Simulation summary

* monoclinic SiGe2P4 [P21/m]: PBE (remark: doubtful: the cell and its end members may not have kept one structure) enthalpy of mixing ΔH_mix from the P63/m end members Si3P4 and Ge3P4 5.444 meV atom⁻¹
* monoclinic SiGe5P8 [Pm]: PET-OMAD-S (machine-learned potential) (remark: doubtful: the cell and its end members may not have kept one structure) enthalpy of mixing ΔH_mix from the P63/m end members Si3P4 and Ge3P4 2.923 meV atom⁻¹